1. CNbNi (P4/nmm), double counting: fixed, bands: pbesol, kelvin: 600: PBEsol+DMFT at 600 K with a fixed double counting magnetic-ion PDOS normalized to the total DOS at the poorer DMFT gap edge (0 when the gap is absent or determined by a wide band) 0.00 %
2. FO3SrV (Pnma): r²SCAN density ρ 4.22 g cm⁻³, E_compound − E_competing phases -4 meV per atom, E_coh 5.82 eV atom⁻¹
3. LiS3Zr2 (P63/mmc): r²SCAN (remark: the magnetic order is undecided) maximum local magnetic moment 0.14 μ_B, magnetic polarization J 0.08 T, magnitude of the spin polarisation P at the Fermi energy 75 %
4. Zr6Si (Fmmm): r²SCAN enthalpy of formation -0.32 eV atom⁻¹
5. AgFeLiNbO5 (Pca21): r²SCAN bulk elastic modulus 110 GPa
6. Cu3HoO8Pb2Sr2 (P4/mmm): r²SCAN spin polarisation of the current along its most favourable direction 0.00 %, maximum altermagnetic spin splitting 0.00 eV, mean altermagnetic spin-splitting energy ⟨ΔE⟩ 0.000 eV
7. Au2BaO2 (I41/amd): the RPA on formation and cohesion (on r²SCAN's orbitals) RPA energy of formation ΔEf -1.24 eV atom⁻¹, RPA cohesive energy 3.90 eV atom⁻¹
8. CdF4Na4O (P4/nmm): derived from G0W0 from HSE06 one-shot GW bandgap correction ΔEg on top of HSE06 1.12 eV